First-principles data

1. ordered HgS0.2Te0.8 in R3m, no. 160: SevenNet-l3i5 (machine-learned potential) bulk modulus B_0 35 GPa
2. PdNi2 in Immm, no. 71, FM ordering: DFT (PBE) enthalpy of formation 0.04 eV/atom